DFT results

reaction Pt(acac)* + H* → Pt* + Hacac* on Si-terminated PtSi(011) (axes b < a < c), Hacac: acetylacetone (enol), acac: acetylacetonate; rev-vdW-DF2 (remark: this method puts whole depositions too far uphill); surface reaction energy ΔE, each adsorbate in its own cell 1.02 eV
O vacancy in amorphous In–Ga–Zn–O with a cation ratio In:Ga:Zn of 5:1:6, 162-atom sample no. 3, Fermi level at the conduction band minimum, against ½O2; HISS (remark: a learned potential made the glass; not checked against measurements); site-minimum formation energy, charge +2 2.61 eV; site-minimum formation energy, charge 0 2.83 eV
gaseous Pd(OAc)2⁺, doublet, cation of: bis(acetato)palladium; ωB97X-D3(BJ); center–ligand internuclear distance R(Pd–O) 2.000 Å; min ∠O-Pd-O 64 deg; ∠(O–Pd–O)_max 180 deg
amorphous TiO2 with 4.1 OH per nm², reaction O-[C4H12NSi]* + MoO2Cl2 → O-MoOCl2(O[C4H12NSi])* at a full inhibitor layer of bis(dimethylamino)dimethylsilane (bound by SiMe2(NMe2)2 + H* → SiC4H12N* + C2H7N; 2.0 per nm²), less one molecule per cell,, 1.46 nm² cell; HSE06-D3(BJ)//r2SCAN+rVV10 (remark: not checked against measurements; one patch of a glass that a learned potential made); transition-state energy relative to the separated reactants -0.30 eV; activation barrier relative to the adsorbed state 0.90 eV; reaction energy from the separated reactants to the adsorbed products -1.29 eV